Calculated properties

Mg3Cd2O5 [#166], same cell size and shape as Mg3Zn2O5 by DFT-HSE06 => calculated bandgap 4.0 eV
CePdGa6 [#123] by DFT-r2SCAN (remark: doubtful) => average volume per atom 19 Å³ per atom